Computed values

Crystal & Symmetry & Functional & Lowest zone-centre optic mode frequency (negative when imaginary) [cm-1] \\
\hline
Al$_{4}$NiCo & R-3m, rhombohedral & PET-OMat-S (machine-learned potential) & 122.8 \\